Simulation summary

With r2SCAN meta-GGA, we obtain for KBeVSe₃ in Cmcm an electron effective mass me* along the a direction of 0.55 m₀, a me* along b of 11 m₀ and a me*[001] of 14 m₀.